{"compound": "TaGaCo2", "space_group": "I4/mmm", "method": "MACE-MPA-0 (machine-learned potential)", "remark": "doubtful: the cell and its end members may not have kept one structure", "mixing enthalpy with respect to I4/mmm TaCo3 and I4/mmm TaGa3 [meV/atom]": -203.2}